At the r2SCAN meta-GGA level, the substitutional-interstitial Ru-H pair (Ru on the Mo site) in cubic Mo (molybdenum) in Im-3m, no. 229 (108-site supercell, 3.61 Å apart, sharing 1 host neighbour, H beside 4 Mo) shows a d_min(H-Mo) of 1.83 Å.